Calculated properties

Ge4Si [R-3m], Al substituting for Si, 1 in 14 | r2SCAN | lattice constant a 3.975 Å | lattice constant c 48.78 Å | mean distance from the doped site to its 4 nearest neighbours 2.457 Å | change in volume per atom 0.294 %
LaFeNi4 [P-6m2], substitutional Co on the Ni site (CoNi) (6-fold site), 4.17% Co | PBEsol | lattice constant a 4.954 Å | lattice constant c 3.919 Å | mean distance from the doped site to its 6 nearest neighbours 2.423 Å | change in volume per atom -0.035 %
In4GaAlN6 [P3m1] | PBEsol | lattice constant a 3.402 Å | lattice constant c 16.70 Å
rock salt BaTe | LDA | lattice constant a 6.874 Å [measured: a = 7 Å (cF8)]
zinc blende GaP, substitutional Te on the P site (TeP), 1 in 16 | PBEsol | lattice constant a 5.475 Å | mean distance from the doped site to its 4 nearest neighbours 2.651 Å | change in volume per atom 2.118 %
CsK5Cl6 [C2/m], substitutional Te on the Cl site (TeCl) (next to 6 K), 16.7% Te | PBE | lattice constant a 16.12 Å | lattice constant b 4.383 Å | lattice constant c 13.39 Å | mean distance from the doped site to its 6 nearest neighbours 3.534 Å | change in volume per atom 5.481 %
InAg3O2 [R-3m], substitutional Hg on the In site (HgIn), 1 in 4 | PBE | lattice constant a 6.375 Å | lattice constant c 10.25 Å | mean distance from the doped site to its 2 nearest neighbours 2.776 Å | change in volume per atom -0.146 %
Al3P2As [Cm], S substituting for P (site 2 of 4), 25% S | PBE | lattice constant a 20.48 Å | lattice constant b 3.978 Å | lattice constant c 6.757 Å | mean distance from the doped site to its 4 nearest neighbours 2.442 Å | change in volume per atom -0.739 %